First-principles data

| formula | symmetry | method | remark | ΔE_mix vs. Pm-3m CsSrF3 and Pm-3m CsPbF3 [meV atom⁻¹] |
|---|---|---|---|---|
| Cs2SrPbF6 | Fm-3m | DFT-LDA | doubtful: it includes the strain energy of another functional's geometry | 3.511 |